1. 2H-MoTe2 (P63/mmc): LDA (VWN) CBM effective mass 0.51 m0
2. ScBiAl2O6 (R3): DFT (PBE) CBM effective mass 0.64 m0
3. Mg3In2SiO8 (Cm): DFT (PBE) CBM effective mass 0.30 m0
4. HfZrTiSiO8 (I-4m2): DFT (PBE) CBM effective mass 1.73 m0
5. InGaSeTe (R3m): PBE+D3 CBM effective mass 0.07 m0
6. AlInGa2S6 (R3): RPBE CBM effective mass 0.12 m0
7. HfZrCl8 (P2): DFT (PBE) (remark: doubtful) CBM effective mass 7.58 m0
8. Pb5S4Se (R-3m): DFT (PBE) (remark: doubtful) CBM effective mass 0.15 m0